Calculated properties

crystal	symmetry	system	method	result
cubic copper palladium telluride (CuPd₅Te₈)	F-43m	-	r2SCAN+rVV10	elastic shear modulus 16.9 GPa; tensile modulus 47.4 GPa; Poisson's ratio (μ) 0.40; density 7.72 g/cc; bulk modulus under hydrostatic loading 80.6 GPa; A_U 0.02
Tl2AgCrS4	C2/c	-	r2SCAN+rVV10	orbital-resolved DOS at E_F for Tl 6s (eV⁻¹ per Tl atom) 0.024; orbital-resolved DOS at E_F for Tl 6p (eV⁻¹ per Tl atom) 0.058; orbital-resolved DOS at E_F for Ag 4d (eV⁻¹ per Ag atom) 0.069; orbital-resolved DOS at E_F for Cr 3d (eV⁻¹ per Cr atom) 0.86; orbital-resolved DOS at E_F for S 3p (eV⁻¹ per S atom) 0.21
Mg2Au8Ga	Immm	-	DFT-r2SCAN	mean atoms-in-molecules (AIM) basin volume for Mg 5.6 Å3; mean atoms-in-molecules (AIM) basin volume for Au 21.5 Å3; mean atoms-in-molecules (AIM) basin volume for Ga 11.4 Å3
monoclinic La-Y-Rh compound LaYRh	P2₁/c	-	DFT-r2SCAN	g(E_F) 0.71 per eV per atom
rhombohedral Y₈Sb₃PTe₄	R-3m	Sb-121 Moessbauer spectrometry	r2SCAN+rVV10	Sb isomer shift δ (vs. InSb) 1.69 mm/s; nuclear quadrupole coupling constant of antimony 0.57 mm/s; V_zz(Sb) -1.30 ×10²¹ V/m²; η_Q(Sb) 0.72
SrPt2AlSn	P21/m	-	DFT-r2SCAN	orbital-resolved DOS at E_F for Sr 4d (eV⁻¹ per Sr atom) 0.54; orbital-resolved DOS at E_F for Pt 5d (eV⁻¹ per Pt atom) 0.32; orbital-resolved DOS at E_F for Al 3p (eV⁻¹ per Al atom) 0.74; orbital-resolved DOS at E_F for Sn 5s (eV⁻¹ per Sn atom) 0.070; orbital-resolved DOS at E_F for Sn 5p (eV⁻¹ per Sn atom) 0.51
cubic Ti-Co-Rh-Sn compound TiCoRhSn	F-43m	-	DFT-r2SCAN	n(Ti 3d) per atom summed over filled states 2.9; centroid of the occupied Ti 3d PDOS (E_F = 0) -2.44 eV; n(Co 3d) per atom summed over filled states 7.8; centroid of the occupied Co 3d PDOS (E_F = 0) -2.54 eV; n(Rh 4d) per atom summed over filled states 8.4; centroid of the occupied Rh 4d PDOS (E_F = 0) -3.35 eV
monoclinic magnesium vanadium chloride (Mg₂VCl₆)	C2/m	-	r2SCAN+U+rVV10	m*_h,b 7.4 m₀
triclinic C₁₄H₁₂ClNO₂	P-1	-	r2SCAN+SOC	r2SCAN-calculated gap including spin-orbit effects 2.59 eV
orthorhombic Zr-Nb compound ZrNb₃	Immm	-	DFT-r2SCAN	formation energy 0.07 eV atom⁻¹
tetragonal Ru₅Hf₂SiB₂	P4/mbm	-	DFT-r2SCAN	bulk elastic modulus 270 GPa
rhombohedral Sr₂PAt	R-3m	-	r2SCAN+rVV10	electron eff. mass (ab plane) 0.43 m₀; effective electron mass in the c direction 0.50 m₀
tetragonal palladium bismuth selenide (Pd₆BiSe₂)	I4mm	-	DFT-r2SCAN	density of states at the Fermi level with spin-orbit coupling 0.65 per eV per atom
orthorhombic strontium gallium sulfide (SrGa₂S₄)	Fddd	-	DFT-r2SCAN	B/G ratio 1.69; longitudinal sound velocity 4.64 km s⁻¹; transverse speed of sound 2.67 km s⁻¹; v_m 2.96 km s⁻¹; T_D 307 K; minimum lattice thermal conductivity 0.67 W m⁻¹ K⁻¹
tetragonal MnCuSbO₆	P4₂nm	-	r2SCAN+U	m* of holes parallel to the (001) plane 1.6 m₀; hole effective mass along the c axis 1.8 m₀
tetragonal ZnCu₂AsS₄	I-42m	-	DFT-r2SCAN	absolute value of the nuclear quadrupole coupling constant of zinc 0.871 MHz; maximum zinc nuclear quadrupole resonance (NQR) frequency 0.261 MHz; V_zz(As) 1.89 ×10²¹ V/m²; η_Q(As) 0.00; absolute value of the nuclear quadrupole coupling constant of arsenic 14.2 MHz; maximum arsenic nuclear quadrupole resonance (NQR) frequency 7.10 MHz